DFT results

the gas-phase ion-pair formation e⁻ + B(OH2) → B⁻ + H2O⁺ + e⁻ by r2SCAN-D4//ωB97X-D3(BJ) (remark: not checked against measurements; the neutral has a lower form) -> minimum energy thermochemically required for the reaction at 0 K 12.16 eV
In-Ga-O in the amorphous phase (In:Ga at. ratio 1:2), O atom (neighbours Ga at 1.81 Å (which has 3 O), Ga at 2.04 Å (5 O), In at 2.19 Å (5 O); 2.83 Å from the defect) at an O vacancy (charge +1; the missing O was bonded to 4 Ga; nearest metals Ga at 1.9 Å, Ga at 2.3 Å, Ga at 2.3 Å, Ga at 2.4 Å and Ga at 3.2 Å) by HSE06 on r2SCAN geometries (remark: not checked against measurements; a learned potential made the glass; this form is never the stable one in HSE06) -> isotropic component of the ¹⁷O hyperfine tensor -25.1 MHz, ¹⁷O hyperfine tensor eigenvalue closest to zero -11.6 MHz, ¹⁷O hyperfine principal value (intermediate in magnitude) -12.4 MHz, largest-magnitude ¹⁷O A-tensor principal component -51.2 MHz
ZnO (P63mc), P on O's site at the prismatic stacking fault on (11-20), with a shift of 1/2[1-101], charge -1 by HSE06 on r2SCAN geometries (remark: not checked against measurements) -> segregation energy at the site closest to the fault plane (negative = bound) -0.284 eV
rutile GeO2 (P42/mnm), Cu on Ge's site, charge -1, spin 1, about D2h symmetry, nucleus: O with 2 Ge at 1.84 Å and 1 Cu at 1.96 Å, 1.96 Å from the atom with the most spin, mean of 2 alike by r2SCAN on HSE06 geometries (remark: in a test radical the isotropic part was over 25% off the all-electron value) -> ¹⁷O A$_{iso}$ -43.9 MHz, oxygen-17 anisotropic hyperfine constant b, defined by A∥ = a + 2b -10.4 MHz
Mo(CH$_{2}$CHCHCH$_{2}$)$_{2}$(CH$_{2}$CHCHCH) adsorbed on the Mo(110) surface by RPBE//rev-vdW-DF2 (remark: the same calculation in rev-vdW-DF2 missed its lab check) -> formation energy relative to Mo(s), CH$_{4}$(g) and H$_{2}$(g) 12.36 eV
Si(110) with a single hydrogen atom chemisorbed on each first-layer silicon atom, etch step (*Si)(*SiH)2SiH + CF3(g) → (*Si)(*SiH)2Si• + CHF3(g) (CF3• taking H), 1.25 nm² slab model by transition-state theory on HSE06-D3(BJ)//r2SCAN+rVV10 (remark: this method missed its lab check on barriers; semilocal DFT tends to lower or remove radicals' barriers) -> log base 10 of the number of barrier crossings per second per open site from the gas at 25 °C and 1 Torr 3.5, log base 10 of the number of barrier crossings per second per open site from the gas at 250 °C and 1 Torr 3.1, log base 10 of the number of barrier crossings per second per open site from the gas at 600 °C and 1 Torr 3.1
F on N's site in a stack of monoclinic ZrO$_{2}$(010) between TiN(001) electrodes with 5.5 more O per nm², outermost electrode layer at interface 1, site coordinated by 5 Ti, 9.2×10¹³ cm⁻² by LAK (remark: one site in one model) -> QTAIM atomic charge of F -0.86 e
reaction RuH(PF$_{3}$)* → RuH* + PF$_{3}$* on Ru/Si-terminated CsCl-type RuSi(110) by optB88-vdW//rev-vdW-DF2 (remark: this method puts whole depositions too far uphill) -> Δ$_{r}$E for separately adsorbed species 0.38 eV
clean ruthenium (0001) surface, reaction HfCl4 → HfCl3* + Cl* at a full inhibitor layer of ethanol (bound by EtOH → C2H5O* + ½ H2; 5.7 per nm²), 1.57 nm² surface unit cell, gas-phase pressure of 10 Pa by transition-state theory on r2SCAN+rVV10 (remark: not checked against measurements; a higher saddle may lie on the way; from a constrained structure, not a true saddle; the inhibitors move aside, over an unknown barrier; the top may be a constrained point on the way into the layer; with estimated vibrations) -> log10 of the site-normalized net reaction rate in s⁻¹ at 150 °C, with competing channels neglected -3.7, log10 of the site-normalized net reaction rate in s⁻¹ at 250 °C, with competing channels neglected -3.2, log10 of the site-normalized net reaction rate in s⁻¹ at 350 °C, with competing channels neglected -2.7
wurtzite-type GaN, monodomain (0001) layer at a biaxial strain of -1% by r2SCAN+rVV10 (remark: not checked against measurements) -> elastic stiffness C$_{11}$ 382 GPa, elastic stiffness C$_{12}$ 153 GPa, elastic stiffness C$_{13}$ 103 GPa, elastic stiffness C$_{33}$ 426 GPa, elastic stiffness C$_{44}$ 95 GPa
clean β-Si$_{3}$N$_{4}$(0001) slab, surface N atom (bonded to 2 Si, and to C of the adsorbate; 0.3 Å below the adsorbate-free surface's top heavy atom; one of 2 alike) beside intact adsorbed aniline, at a coverage of 0.67/nm² by HSE06 ΔSCF on r2SCAN+rVV10 geometries (remark: its lab check passed, but had no case like this; the surface is metastable, as it has a lower form) -> N 1s core ionization energy (relative to the vacuum level of the surface with no adsorbate, calibrated using one experimental peak) 402.99 eV, N 1s binding energy shift relative to the substrate peak 0.33 eV
gaseous Ni(O2CH), name: (formato)nickel by binary-encounter-Bethe (BEB) theory on Hartree-Fock orbitals with an ωB97M-V threshold (remark: not checked against measurements; Hartree-Fock's electronic state may differ from DFT's) -> total electron impact ionisation cross-section at 10 eV 0.0358 Å², total electron impact ionisation cross-section at 12 eV 0.133 Å², total electron impact ionisation cross-section at 15 eV 0.717 Å², total electron impact ionisation cross-section at 20 eV 1.98 Å², total electron impact ionisation cross-section at 30 eV 4.19 Å², total electron impact ionisation cross-section at 50 eV 6.48 Å²
hydroxylated bixbyite Y$_{2}$O$_{3}$(111) substrate with 3.1 × 10¹⁴ bridging OH groups/cm², surface Y atom (bonded to 6 O, and to Cl of the adsorbate; 1.2 Å below the adsorbate-free surface's top heavy atom) beside the adsorbed product of the step O-H* + HfCl4 → O-HfCl3* + HCl, at a coverage of 0.52/nm² by r2SCAN ΔSCF on r2SCAN+rVV10 geometries (remark: its lab check passed, but had no case like this; its calibration, in a metal, may not carry over; the product may have lower forms; less sure for a transition metal in a compound) -> Y 3d5/2 core ionization energy (relative to the vacuum level of the surface with no adsorbate, calibrated using one experimental peak) 160.67 eV
AlN:Be (rock salt, 6.25 cation% Be, 2.08% of N sites vacant for charge compensation), cell and ions relaxed to zero stress, single Al$_{45}$Be$_{3}$N$_{47}$ SQS cell by DFT-LDA (remark: the same calculation in r2SCAN+rVV10 missed its lab check) -> ΔE relative to wurtzite 177.9 meV per formula unit
reaction Cu(iPr-amd)* → Cu(CH3CH(CH2)NC(CH3)NCH(CH3)CH3)* + H* on Al-terminated θ-CuAl2(001), iPr-amd: N,N'-diisopropylacetamidinate by r2SCAN+rVV10//rev-vdW-DF2 (remark: the same calculation in rev-vdW-DF2 missed its lab check) -> energy barrier for the surface reaction from the adsorbed initial state 1.47 eV, E$_{TS}$ − E(gas-phase reactant) -3.21 eV
gas-phase ion-pair formation e⁻ + SnMe3(Me-amd) → SnMe2(Me-amd)⁺ + CH3⁻ + e⁻, Me-amd: N,N'-dimethylacetamidinato by r2SCAN-D4//ωB97X-D3(BJ) (remark: not checked against measurements) -> minimum energy thermochemically required for the reaction at 0 K 7.60 eV
the aqueous equilibrium [SnF5(H2O)]⁻ + F⁻ ⇌ [SnF6]²⁻ + H2O by LC-ωPBE-D3(BJ)/SMD//B3LYP-D4 with no outer waters (remark: the same calculation in ωB97M-V/SMD missed its lab check; the method's mean absolute error on like measurements is 8.8 log units) -> log K for binding at 25 °C 17.1
InGaZnO$_{4}$ in the amorphous state, Ga atom (bonded to 4 O; 3.46 Å from the defect) at an O vacancy (charge 0; the missing O was bonded to 1 In, 2 Ga and 1 Zn; nearest metals Ga at 1.5 Å, Ga at 1.7 Å, Zn at 2.2 Å, In at 2.4 Å and Ga at 3.5 Å) by r2SCAN meta-GGA (remark: not checked against measurements; a learned potential made the glass; with the core hole its sign may differ) -> initial-state Ga 1s core-level binding energy shift relative to the Ga average in the defect-free film -0.39 eV, Ga 1s binding energy shift without final-state effects, relative to the same atom in the absence of the defect 0.02 eV
In-Ga-Zn oxide (amorphous, 10:1:1 metal atomic ratio), In atom (bonded to 6 O at 2.12 to 2.30 Å), pristine structure from quench run 3 by HSE06 on r2SCAN geometries (remark: such values missed their lab check, which had only other elements; a learned potential made the glass) -> ¹¹⁵In C_Q -149 MHz
the gas-phase dissociative electron attachment e⁻ + GeMe(OMe) → GeMe⁻ + OCH3 by PBE0-D3(BJ)//ωB97X-D3(BJ) (remark: not checked against measurements) -> minimum energy thermochemically required for the reaction at 0 K 2.83 eV
silicon-doped wurtzite Al$_{0.67}$Sc$_{0.33}$N (12.5% of the cation sites) with 4.17% compensating cation vacancies, cell and ions relaxed to zero stress, single Al$_{24}$Sc$_{16}$Si$_{6}$N$_{48}$ SQS cell by r2SCAN+rVV10 -> effective coordination number around N 3.4, mean bond length around N 1.908 Å
breakup of free VO(NH$_{2}$)$_{2}$⁺ into the NH$_{2}$⁺ fragment ion and its neutral partner VO(NH$_{2}$) by ωB97M-V//ωB97X-D3(BJ) (remark: not checked against measurements; unsure, as CCSD(T) disagrees) -> dissociation energy (T = 0 K) 7.04 eV
Al$_{2}$O$_{3}$ film on the As-terminated GaAs(001) substrate, Al atom (bonded to 4 O at 1.75 to 1.80 Å; 2.3 Å into the amorphous Al2O3 from the interface) in a stack by PBEsol ΔSCF on HSE06 geometries (remark: atoms' shifts narrowly missed their lab check; one small model of the interface; the frozen core made Al's shifts 12% off in test molecules) -> ΔBE(Al 2p) vs. the amorphous Al$_{2}$O$_{3}$ interior mean 0.08 eV, ΔE$_{B}$(Al 2p, initial state) relative to the amorphous Al$_{2}$O$_{3}$ interior mean 0.29 eV, final-state contribution to the Al 2p core-level shift relative to the mean line inside the amorphous Al$_{2}$O$_{3}$ -0.21 eV
amorphous Si$_{2}$N$_{2}$O slab bearing NH$_{2}$ (1.7 nm⁻²), OH (3.4 nm⁻²) and NH (3.4 nm⁻²), reaction aniline → NHPh* + H* (by N-H scission, opening one of the surface's Si-N bonds), slab cell with a surface area of 1.18 nm² by optB88-vdW//r2SCAN+rVV10 (remark: r2SCAN+rVV10 missed its lab check on barriers; its edge-sharing tetrahedra may be unusually reactive; one patch of a glass that a learned potential made; the slab has a lower form) -> energy barrier with respect to the adsorbed state 1.67 eV, transition-state energy relative to the separated reactants 0.75 eV
Rh(111) with a terrace F density of 9.1 per nm², etch step *RhF2 + *F → RhF3(g) (the Rh is an adatom, and takes F from the terrace), A = 0.99 nm² per surface cell by rev-vdW-DF2//r2SCAN+rVV10 (remark: not checked against measurements; a higher saddle may lie on the way; its electronic state is in doubt; r2SCAN+rVV10's magnetism here may be an artefact; the open-shell product is less sure) -> overall activation barrier including product desorption (maximum energy increase from any state to a subsequent one) 2.14 eV
B20 CoSi, S$_{\mathrm{Si}}$ by RPBE (remark: not checked against measurements) -> defect relaxation volume 1.0 Å3, strain derivative of the formation energy under tensile biaxial strain in the (001) plane -16 meV/%, strain derivative of the defect formation energy under uniaxial tension along [100] -6 meV/%
Pd(100) with one top-layer Pd atom replaced by Al by rev-vdW-DF2 -> vertical position of Al above the clean surface's outermost atoms -0.21 Å, off-centre displacement of the aluminum atom 0.21 Å, nearest Al–Pd separation 2.60 Å, Bader net atomic charge Q(Al) 1.60 e, maximum displacement of the host atoms 0.12 Å
the gas-phase reaction BiPh3 → BiPh2 + Ph by a collision-limit estimate on r2SCAN-D4//PBE0-D3(BJ) (remark: not checked against measurements) -> log10 of the upper limit to the high-pressure-limit rate constant (s⁻¹) at 200 °C -5.2, log10 of the upper limit to the high-pressure-limit rate constant (s⁻¹) at 300 °C -0.7, log10 of the upper limit to the high-pressure-limit rate constant (s⁻¹) at 400 °C 2.4
Pbcn-phase HfO$_{2}$ with La substituting 6.25% of the cations, compensated by O vacancies at 1.56% of O sites, cell and ions relaxed to zero stress, single Hf$_{30}$La$_{2}$O$_{63}$ SQS cell by HSE06 on r2SCAN+rVV10 geometries (remark: not checked against measurements) -> relative energy with respect to the ferroelectric Pca2_1 phase 17.3 meV per formula unit
aluminum-doped Hf$_{0.5}$Zr$_{0.5}$O$_{2}$, antipolar orthorhombic phase (Pbca), 6.25% of cation sites doped, 1.56% of oxygen sites vacant as compensation, coherent with the (001) plane of the polar phase at -2% biaxial strain, in its own most stable orientation, one SQS supercell (Hf$_{15}$Zr$_{15}$Al$_{2}$O$_{63}$) by DFT (PBEsol) (remark: not checked against measurements) -> short lattice constant of the pseudocubic cell 4.914 Å, intermediate-length cell edge in the pseudocubic setting 5.126 Å, longest pseudocubic lattice parameter 5.215 Å
gas-phase dissociation Al(iBu)Cl2⁻ → Al(iBu)Cl + Cl⁻ by ωB97M-V//ωB97X-D3(BJ) (remark: not checked against measurements) -> dissociation energy (T = 0 K) 2.32 eV
In-Zn-O in the amorphous phase (In:Zn at. ratio 5:1), O atom (bonded to 2 In and 1 Zn; 1.77 Å from the defect) at interstitial H (charge -1; as a hydroxyl; nearest metals Zn at 2.1 Å, In at 2.5 Å, In at 2.5 Å, In at 2.6 Å and In at 3.2 Å) by HSE06 on r2SCAN geometries (remark: such values missed their lab check; a learned potential made the glass; it may ionize in a larger cell; metals trap two of the electrons, and in HSE06 such forms are almost never as stable as charge +1) -> ¹⁷O quadrupolar coupling constant C_Q 4.67 MHz